According to optB86b-vdW, a Ge_B center in BBaLiO3 in #14 (1/8 substitution) has a net spin magnetization integrated over the cell of 1 μ_B and a largest local magnetic moment (spin contribution) of 0.251 μ_B.

At the PET-OMat-S+D3(BJ) (machine-learned potential) level, Hf3SSe9Zr2 in #8 shows a VRH shear modulus G of 28.31 GPa, a modulus of elasticity (Hill average) of 68.70 GPa and a polycrystalline Poisson's ratio ν (Hill average) of 0.213.

According to LDA, zinc-blende CGe has a VRH shear modulus G of 150.8 GPa, a modulus of elasticity (Hill average) of 360.1 GPa, a mixing energy relative to C and Ge in the Fd-3m structure of 419.4 meV per atom, a polycrystalline Poisson's ratio ν (Hill average) of 0.194, a longitudinal sound velocity vl (polycrystalline) of 8.203 km s⁻¹ and an aggregate shear-wave velocity VS of 5.055 km s⁻¹.

At the PBEsol level, the (100) surface of Bi2O2S in Pnnm (3.8 Å film) shows a surface energy γ of 0.4 J/m2.